When H2 adsorbed on noncrystalline Si₃N₄ having NH₂ at 4.3 per nm² and NH at 4.3 per nm², plus the surface species produced by Mo(cht)(CO)₃ → Mo(cht)(CO)₂* + CO (simulation cell cross-section 1.16 nm²) is calculated with r2SCAN+rVV10 (remark: not checked against measurements; one patch of a glass that a learned potential made; the slab has a lower form), the molecular adsorption energy (negative if bound) is -0.08 eV.

When Mo(CO)6 adsorbed on a full inhibitor layer of trichloro(propyl)silane (bound by Si(nPr)Cl3 + H* → SiC3H7Cl2* + HCl; 2.7 per nm²), less one molecule per cell, on amorphous Al₂O₃ surface bearing 7.2 OH groups per nm² (simulation cell cross-section 1.11 nm²) is calculated with HSE06-D3(BJ)//r2SCAN+rVV10 (remark: not checked against measurements; one patch of a glass that a learned potential made; the slab has a lower form), the molecular adsorption energy (negative if bound) is -0.92 eV.

We ran r2SCAN+rVV10 on MoF6 adsorbed on a full inhibitor layer of (dimethylamino)trimethylsilane (bound by SiMe3(NMe2) + H* → SiC3H9* + C2H7N; 2.8 per nm²), less one molecule per cell, on amorphous SiO₂ surface bearing 4.1 OH groups per nm² (simulation cell cross-section 1.45 nm²) (remark: not checked against measurements; one patch of a glass that a learned potential made; the slab has a lower form) and found that its molecular adsorption energy (negative if bound) is -0.41 eV.

When MoCl5 adsorbed on a full inhibitor layer of aniline (bound by aniline → C6H6N* + ½ H2; 2.0 per nm²), less one molecule per cell, on clean W(110) surface (simulation cell cross-section 1.48 nm²) is calculated with rev-vdW-DF2//r2SCAN+rVV10 (remark: not checked against measurements), the molecular adsorption energy (negative if bound) is -6.60 eV.